Computed values

the reaction Rh(cyclo[CCH2CH2CHCHCH2CH2CH])* → Rh* + cyclo[CCH2CH2CHCHCH2CH2CH]* on Rh(100) / rev-vdW-DF2 / dTS(Rh-C), breaking bond 2.63 Å / magnitude of the imaginary frequency at the transition state in the rigid-slab approximation 122 cm-1 / net QTAIM charge on the adsorbate in the transition state -0.28 e / ZPE correction to Ea,fwd -0.09 eV